Calculated properties

crystal & system & theory & remark & result \\
\hline
H-terminated diamond(100)-(2×1) with one H per dimer atom & etch step (*C)2(*CH)CH + H(g) → (*C)(*CH)CH2 + *C• (H• breaking the C-C back bond), periodic surface cell, 1.01 nm² in area & transition-state theory on ωB97M-V//r²SCAN+rVV10 with a CCSD(T) cluster correction & this method missed its lab check on barriers; semilocal DFT tends to lower or remove radicals' barriers & log10 of the reaction rate per free site (s⁻¹) from the gas at 1 Torr and 25 °C -26.6; log10 of the reaction rate per free site (s⁻¹) from the gas at 1 Torr and 250 °C -13.1; log10 of the reaction rate per free site (s⁻¹) from the gas at 1 Torr and 600 °C -5.9 \\
(-111) surface of monoclinic HfO2, hydroxylated with 2.3 terminal and 2.3 bridging OH per nm² & reaction O-H* + InCp → O-In* + CpH (first ligand exchange), simulation box cross-sectional area: 1.31 nm2 & transition-state theory on rev-vdW-DF2//r²SCAN+rVV10 & r2SCAN+rVV10 missed its lab check on barriers; other bonds change too & log10 of the reaction rate per free site (s⁻¹) from the gas phase at 1 Torr and 100 °C 2.8; log10 of the reaction rate per free site (s⁻¹) from the gas phase at 1 Torr and 200 °C 2.6; log10 of the reaction rate per free site (s⁻¹) from the gas phase at 1 Torr and 300 °C 2.5; log10 of the reaction rate per free site (s⁻¹) from the gas phase at 1 Torr and 400 °C 2.5; log10 k for the surface reaction of the adsorbed reactant (k in s⁻¹, 100 °C) 5.8; log10 k for the surface reaction of the adsorbed reactant (k in s⁻¹, 200 °C) 7.4 \\
bare Al(111) & reaction H2 → H* + H* (dissociative adsorption), 1.10 nm² cell & transition-state theory on RPBE//r²SCAN+rVV10 & r2SCAN+rVV10 missed its lab check on barriers & log10 of the reaction rate per free site in s⁻¹ from the gas at 1 Torr and 100 °C -11.1; log10 of the reaction rate per free site in s⁻¹ from the gas at 1 Torr and 200 °C -7.8; log10 of the reaction rate per free site in s⁻¹ from the gas at 1 Torr and 300 °C -5.7; log10 of the reaction rate per free site in s⁻¹ from the gas at 1 Torr and 400 °C -4.2 \\
chlorine-passivated Si(100)-2×1 surface with one chlorine atom on each dimer atom & etch step Cl2(g) → Cl (on the site's neighbour Si and the site's own Sn) + Cl (on the site's own Sn), with the surface's Si-Sn (the named bond) parted (the first reaction of Cl2 near the Sn-Si back bond of (*Si)2SnCl2; once the site has reacted with 1 Cl2; Sn in place of the reacting Si atom), simulation box with 1.18 nm² in-plane area & transition-state theory on rev-vdW-DF2//r²SCAN+rVV10 & r2SCAN+rVV10 missed its lab check on barriers; a higher saddle may lie on the way; another bond may react more easily; includes the strain of a crowded layer & log10 of the reaction rate per free site in s⁻¹ from the gas phase at 1 Torr and 25 °C -8.2; log10 of the reaction rate per free site in s⁻¹ from the gas phase at 1 Torr and 250 °C -3.7; log10 of the reaction rate per free site in s⁻¹ from the gas phase at 1 Torr and 600 °C -1.1; log₁₀ of the surface reaction rate constant k (s⁻¹) from the adsorbed state at 25 °C -2.2; log₁₀ of the surface reaction rate constant k (s⁻¹) from the adsorbed state at 250 °C 3.8; log₁₀ of the surface reaction rate constant k (s⁻¹) from the adsorbed state at 600 °C 7.0 \\
H-covered Ge(110) & reaction GeH3SiH3(g) + H* → GeH3* + SiH4(g) (exchange with a surface group; the molecule's Ge atom gives one of its own H atoms to the leaving group, and takes the surface's) at a surface Ge atom, slab model with a 1.36 nm² lateral cell & transition-state theory on r²SCAN+rVV10 & not checked against measurements & log10 of the reaction rate per free site in s⁻¹ from the gas at 1 Torr and 300 °C -8.4; log10 of the reaction rate per free site in s⁻¹ from the gas at 1 Torr and 400 °C -6.7; log10 of the reaction rate per free site in s⁻¹ from the gas at 1 Torr and 500 °C -5.4; log10 k (s⁻¹) for barrier crossing from the adsorbed state, 300 °C 0.4; log10 k (s⁻¹) for barrier crossing from the adsorbed state, 400 °C 2.2; log10 k (s⁻¹) for barrier crossing from the adsorbed state, 500 °C 3.6 \\
clean GaP(001)-2×4 with mixed dimers & reaction Sb(CH3)3(g) → Sb(CH3)2* + CH3* (dissociative adsorption; Sb(CH3)2 goes to the P atom and CH3 to the Ga atom) at the two atoms of one dimer (bare Ga and bare P), simulation box cross-sectional area: 2.36 nm2 & transition-state theory on r²SCAN+rVV10 & this method missed its lab check on barriers & log10 of the reaction rate per free site (s⁻¹) from the gas phase at 1 Torr and 400 °C -3.1; log10 of the reaction rate per free site (s⁻¹) from the gas phase at 1 Torr and 550 °C -2.0; log10 of the reaction rate per free site (s⁻¹) from the gas phase at 1 Torr and 700 °C -1.3; log10 k for the surface reaction of the adsorbed reactant (k in s⁻¹, 400 °C) 0.8; log10 k for the surface reaction of the adsorbed reactant (k in s⁻¹, 550 °C) 2.9; log10 k for the surface reaction of the adsorbed reactant (k in s⁻¹, 700 °C) 4.4 \\
Si0.5Ge0.5(100), with OH on each dimer's Si and H on its Ge, on alternate sides of the row & etch step (*GeH)(*Si)2Si(OH) + HCl(g) → (*GeH)(*Si)2SiCl + H2O(g) (HCl replacing OH), at the Si that starts bonded to O at 1.66, Si at 2.35, Si at 2.36 and Ge at 2.47 Å, whose 1.66 Å bond breaks, 1.22 nm² cell & transition-state theory on HSE06-D3(BJ)//r²SCAN+rVV10 with a ωB97M-V cluster correction & r2SCAN+rVV10 missed its lab check on barriers; one random arrangement of the alloy & log10 of the reaction rate per free site in s⁻¹ from the gas phase at 1 Torr and 25 °C -6.2; log10 of the reaction rate per free site in s⁻¹ from the gas phase at 1 Torr and 250 °C -2.6; log10 of the reaction rate per free site in s⁻¹ from the gas phase at 1 Torr and 600 °C -0.5; log₁₀ of the surface reaction rate constant k (s⁻¹) from the adsorbed state at 25 °C -2.7; log₁₀ of the surface reaction rate constant k (s⁻¹) from the adsorbed state at 250 °C 3.6; log₁₀ of the surface reaction rate constant k (s⁻¹) from the adsorbed state at 600 °C 7.0 \\
hydroxylated m-ZrO2(-111) (4.5 bridging OH nm⁻²) & reaction O-Zr(OMe)3* + H2O → O-Zr(OH)(OMe)2* + MeOH (co-reactant's ligand exchange; following O-H* + Zr(OMe)4 → O-Zr(OMe)3* + MeOH; the grafted Zr is bonded to two O of the surface), simulation box cross-sectional area: 1.33 nm2 & transition-state theory on HSE06-D3(BJ)//r²SCAN+rVV10 & r2SCAN+rVV10 missed its lab check on barriers; a higher saddle may lie on the way; the barrier may be largely the molecule's release from another site; the products lie above the transition state & log10 of the reaction rate per free site (s⁻¹) from the gas phase at 1 Torr and 300 °C 3.3; log10 of the reaction rate per free site (s⁻¹) from the gas phase at 1 Torr and 400 °C 3.1; log10 k for the surface reaction of the adsorbed reactant (k in s⁻¹, 100 °C) 1.2; log10 k for the surface reaction of the adsorbed reactant (k in s⁻¹, 200 °C) 3.6; log10 k for the surface reaction of the adsorbed reactant (k in s⁻¹, 300 °C) 5.2; log10 k for the surface reaction of the adsorbed reactant (k in s⁻¹, 400 °C) 6.3 \\
β-Si3N4(0001) with 6.0 NH2 and 6.0 NH per nm² & etch step (*N)TiF3 + HCl(g) → *NH + TiClF3(g) (HCl breaking the last Ti-N back bond; once the site has reacted with 2 HF; Ti in place of the reacting Si atom; the site also has a dative bond to *NH; the site also has a dative bond to *NH2), 1.50 nm² cell & transition-state theory on RPBE//r²SCAN+rVV10 & r2SCAN+rVV10 missed its lab check on barriers; a higher saddle may lie on the way; a lower path may exist; the reference surface relaxed to a lower form & log10 of the reaction rate per free site in s⁻¹ from the gas phase at 1 Torr and 250 °C -28.7; log10 of the reaction rate per free site in s⁻¹ from the gas phase at 1 Torr and 600 °C -16.1 \\
amorphous SiO2 with 4.1 × 10¹⁴ OH groups/cm² & reaction (O)2SiHCl* + H2O → (O)2SiH(OH)* + HCl (co-reactant's ligand exchange; following O-H* + SiHCl3 → O-SiHCl2* + HCl and then O-H* + O-SiHCl2* → (O)2SiHCl* + HCl; the grafted Si is bonded to two O of the surface), simulation box cross-sectional area: 1.45 nm2 & transition-state theory on HSE06-D3(BJ)//r²SCAN+rVV10 with a CCSD(T) cluster correction & r2SCAN+rVV10 missed its lab check on barriers; one patch of a glass that a learned potential made; the saddle may be that of another motion & log10 of the reaction rate per free site (s⁻¹) from the gas phase at 1 Torr and 100 °C -5.4; log10 of the reaction rate per free site (s⁻¹) from the gas phase at 1 Torr and 200 °C -4.1; log10 of the reaction rate per free site (s⁻¹) from the gas phase at 1 Torr and 300 °C -3.3; log10 of the reaction rate per free site (s⁻¹) from the gas phase at 1 Torr and 400 °C -2.6; log10 k for the surface reaction of the adsorbed reactant (k in s⁻¹, 100 °C) -2.0; log10 k for the surface reaction of the adsorbed reactant (k in s⁻¹, 200 °C) 0.6 \\
a-Al2O3 with 7.2 F/nm² & ligand transfer F* + Zn(C2H5)2 → C2H5* + ZnF(C2H5), which hands C2H5 to a top Al atom (originally bonded to 2 O and 2 F), periodic surface cell, 1.11 nm² in area & transition-state theory on RPBE//r²SCAN+rVV10 & r2SCAN+rVV10 missed its lab check on barriers; one patch of a glass that a learned potential made; the products lie above the transition state; the surface is metastable, as it has a lower form; this method's largest rise lies between other states & log10 of the reaction rate per free site (s⁻¹) from the gas at 1 Torr and 150 °C -7.3; log10 of the reaction rate per free site (s⁻¹) from the gas at 1 Torr and 250 °C -6.0; log10 of the reaction rate per free site (s⁻¹) from the gas at 1 Torr and 350 °C -5.0 \\
otherwise H-covered InN(0001) & reaction H2O(g) + CH3* → OH* + CH4(g) (exchange with a surface group; the molecule's H atom bonds to the surface group's C atom, and the rest of the molecule stays on the surface) at a surface In atom, H on three top atoms in four, a neighbouring In bears H, 1.30 nm² cell & transition-state theory on RPBE//r²SCAN+rVV10 & not checked against measurements & log10 of the reaction rate per free site in s⁻¹ from the gas at 1 Torr and 400 °C -0.2; log10 of the reaction rate per free site in s⁻¹ from the gas at 1 Torr and 550 °C 0.3; log10 of the reaction rate per free site in s⁻¹ from the gas at 1 Torr and 700 °C 0.6; log10 k (s⁻¹) for barrier crossing from the adsorbed state, 400 °C 7.4; log10 k (s⁻¹) for barrier crossing from the adsorbed state, 550 °C 8.3; log10 k (s⁻¹) for barrier crossing from the adsorbed state, 700 °C 8.9 \\
amorphous Si2N2O with 1.7 NH2, 3.4 OH and 3.4 NH per nm² & etch step (*NH)2(*O)SiF + HCl(g) → (*NH)2SiClF + *OH (HCl breaking the Si-O back bond), at the Si that starts bonded to F at 1.59, O at 1.64, N at 1.69 and N at 1.71 Å, whose 1.64 Å bond breaks, 1.18 nm² cell & transition-state theory on RPBE//r²SCAN+rVV10 & r2SCAN+rVV10 missed its lab check on barriers; a higher saddle may lie on the way; its edge-sharing tetrahedra may be unusually reactive; one patch of a glass that a learned potential made; one site of one small amorphous model; the surface is metastable, as it has a lower form & log10 of the reaction rate per free site in s⁻¹ from the gas phase at 1 Torr and 250 °C -14.7; log10 of the reaction rate per free site in s⁻¹ from the gas phase at 1 Torr and 600 °C -7.7 \\
clean AlN(11-20) & reaction N2H4(g) → N2H3* + H* (dissociative adsorption; N2H3 goes to the Al atom and H to the N atom) at two bonded surface atoms (bare Al and bare N), 1.07 nm² cell & transition-state theory on HSE06-D3(BJ)//r²SCAN+rVV10 & r2SCAN+rVV10 missed its lab check on barriers & log10 of the reaction rate per free site (s⁻¹) from the gas phase at 1 Torr and 1100 °C 4.2; log10 of the reaction rate per free site (s⁻¹) from the gas phase at 1 Torr and 1350 °C 3.9; log10 of the reaction rate per free site (s⁻¹) from the gas phase at 1 Torr and 1600 °C 3.6; log10 k for the surface reaction of the adsorbed reactant (k in s⁻¹, 1100 °C) 7.7; log10 k for the surface reaction of the adsorbed reactant (k in s⁻¹, 1350 °C) 8.7; log10 k for the surface reaction of the adsorbed reactant (k in s⁻¹, 1600 °C) 9.5 \\
CaF2(111) slab & ligand transfer F* + SiHCl(CH3)2 → Cl* + SiHF(CH3)2, which hands Cl to a top Ca atom (originally bonded to 7 F), periodic surface cell, 1.52 nm² in area & transition-state theory on RPBE//r²SCAN+rVV10 & r2SCAN+rVV10 missed its lab check on barriers; a barrierless path may exist; a lower path may exist & log10 of the reaction rate per free site (s⁻¹) from the gas at 1 Torr and 150 °C -14.1; log10 of the reaction rate per free site (s⁻¹) from the gas at 1 Torr and 250 °C -11.3; log10 of the reaction rate per free site (s⁻¹) from the gas at 1 Torr and 350 °C -9.4 \\
bare rutile GeO2(110) & etch step *GeCl2 + HCl(g) → *GeCl2-Cl + H (on 1 O) (HCl splitting its H-Cl bond; once the site has reacted with 2 HCl), 1.07 nm² cell & transition-state theory on r²SCAN+rVV10 & not checked against measurements; sensitive to the slab's thickness & log10 of the reaction rate per free site in s⁻¹ from the gas phase at 1 Torr and 25 °C -8.3; log10 of the reaction rate per free site in s⁻¹ from the gas phase at 1 Torr and 250 °C -3.7; log10 of the reaction rate per free site in s⁻¹ from the gas phase at 1 Torr and 600 °C -1.2; log₁₀ of the surface reaction rate constant k (s⁻¹) from the adsorbed state at 25 °C -7.2; log₁₀ of the surface reaction rate constant k (s⁻¹) from the adsorbed state at 250 °C 0.9; log₁₀ of the surface reaction rate constant k (s⁻¹) from the adsorbed state at 600 °C 5.3 \\